First-principles data

At the r²SCAN+rVV10 level, a Ga$_2$Al$_2$GeSb$_2$Te(210) slab (space group C2, monoclinic) shows a surface energy of 0.76 J/m2.
According to r²SCAN+U, the (101) surface of Al3VO6 (space group R-3) has a surface energy of 1.70 J/m2.
At the r²SCAN level, a NaLaMgTeO$_6$(001) slab (space group P2$_1$, monoclinic) (remark: may be polar) shows a surface energy of 1.65 J/m2.
According to r²SCAN, a Sr$_{16}$Bi$_7$PdPtSc$_7$O$_{48}$(110) slab (space group P1, triclinic) (remark: may be polar) has a surface energy of 1.21 J/m2.
At the r²SCAN level, an IrPt$_3$Ge$_4$(016) slab (space group P2$_1$/m, monoclinic) (remark: perhaps lowered by a distortion) shows a surface energy of 1.36 J/m2.
At the r²SCAN level, the (001) surface of SrTm2O4 (space group Cmcm) shows a surface energy of 1.24 J/m2.
According to r²SCAN, the (110) surface of TaNb2Ni9 (space group I4/mmm) (no spin) has a surface energy of 2.83 J/m2.
According to r²SCAN+rVV10, a (N$_2$O)(SO$_2$F$_2$)$_2$(11$\bar{2}$) slab (space group P1, triclinic) has a surface energy of 0.12 J/m2.
At the r²SCAN level, a TiNiSi-type NbOsSi(100) slab shows a surface energy of 2.59 J/m2.
At the r²SCAN+rVV10 level, a HgZnBeTe$_3$(301) slab (space group C222$_1$, orthorhombic) shows a surface energy of 0.40 J/m2.
According to r²SCAN, the (102) surface of Al3GeP2 (space group I-4m2) has a surface energy of 0.96 J/m2.
According to r²SCAN, the (101) surface of Cs4TeO5 (space group I4) has a surface energy of 0.24 J/m2.
At the r²SCAN+rVV10 level, a NaGaSnP$_2$(0001) slab (space group R3m, rhombohedral) (remark: may be polar) shows a surface energy of 0.60 J/m2.
According to r²SCAN, a (001)-oriented surface of Na$_2$Ti$_3$O$_7$ (disodium trititanate) (space group P2$_1$/m, monoclinic) has a surface energy of 0.49 J/m2.
According to r²SCAN, the (10-17) surface of ZnSi(BO3)2 (space group R-3) has a surface energy of 0.97 J/m2.
At the r²SCAN level, a Tl$_3$Hf$_7$TaSb$_4$S$_{24}$(0001) slab (space group P312, trigonal) shows a surface energy of 0.08 J/m2.
At the GGA-PBEsol level, a (11$\bar{2}$0)-oriented surface of TlLaO(CO$_3$) (space group P$\bar{6}$m2, hexagonal) shows a surface energy of 0.43 J/m2.
According to LDA, the (011) surface of TaW2Co2NiB3 (space group P21/c) (no spin) has a surface energy of 3.96 J/m2.
According to r²SCAN+U, a La$_2$NiHfO$_6$(11$\bar{2}$) slab (space group P2$_1$/c, monoclinic) has a surface energy of 1.28 J/m2.
According to r²SCAN+rVV10, an In$_6$Se$_7$(101) slab (space group P2$_1$/m, monoclinic) has a surface energy of 0.42 J/m2.
According to r²SCAN, a TiAgB(0001) slab (space group P$\bar{3}$m1, trigonal) has a surface energy of 0.87 J/m2.
At the r²SCAN level, the (150) surface of SrCu2Si (space group Cmcm) shows a surface energy of 0.85 J/m2.
According to r²SCAN, a Pb$_{15}$Zr$_{16}$TeO$_{48}$(010) slab (space group Cm, monoclinic) (remark: perhaps lowered by a distortion) has a surface energy of 0.80 J/m2.
According to r²SCAN, an AgZn$_7$Ta$_{16}$O$_{48}$(110) slab (space group C2/m, monoclinic) has a surface energy of 1.05 J/m2.
At the r²SCAN level, a CaGdO$_2$(10$\bar{1}$7) slab (space group R$\bar{3}$m, rhombohedral) shows a surface energy of 0.82 J/m2.
According to GGA-PBEsol, the (013) surface of B5CN4 (space group Pmma) has a surface energy of 3.26 J/m2.
At the r²SCAN level, the (103) surface of Sc3GeS2 (space group Immm) shows a surface energy of 0.72 J/m2.
At the r²SCAN level, an YBi$_2$Cu$_3$O$_3$Se$_3$(100) slab (space group Pmmn, orthorhombic) shows a surface energy of 0.55 J/m2.
According to r²SCAN+rVV10, a Sn$_4$TeSe$_3$(201) slab (space group P2$_1$3, cubic) has a surface energy of 0.36 J/m2.
At the r²SCAN level, a V$_2$WRe$_4$Al(114) slab (space group I4/mmm, tetragonal) shows a surface energy of 3.32 J/m2.
At the r²SCAN+rVV10 level, a CdAl$_2$SiAs$_4$(110) slab (space group I$\bar{4}$, tetragonal) (remark: may be polar) shows a surface energy of 0.89 J/m2.
At the r²SCAN level, an A15 Mo$_3$Os(321) slab (space group Pm$\bar{3}$n, cubic) shows a surface energy of 3.20 J/m2.